DFT results

| Crystal | Space group | Functional | 44 component of the elastic stiffness tensor in Voigt notation [GPa] | 55 component of the elastic stiffness tensor in Voigt notation [GPa] | 66 component of the elastic stiffness tensor in Voigt notation [GPa] |
|---|---|---|---|---|---|
| La2CoN | Immm | r²SCAN+rVV10 | 6.9 | 15.4 | 19.7 |